Calculated properties

PET-OMat-S (machine-learned potential) predicts that In3AlAs4 (Cc) has an energy relative to the Cm ordering with 42% unlike pairs of 0.029 meV/atom.